adsorbate-free Si(100) with buckled Si-Si dimers in a p(2×2) arrangement, Si atom (in Cl3Si; bonded to 3 Cl, and to Si of the surface) of reacted SiCl4 (split into Cl3Si (on Si) and Cl (on Si)), coverage 0.85 per nm² | PBEsol ΔSCF on r2SCAN+rVV10 geometries (remark: its lab check passed, but had no case like this; other products may be lower) | BE(Si 2p3/2) relative to E_vac of the surface prior to adsorption (single-line experimental calibration) 107.17 eV | XPS chemical shift of Si 2p3/2 from the substrate component 2.83 eV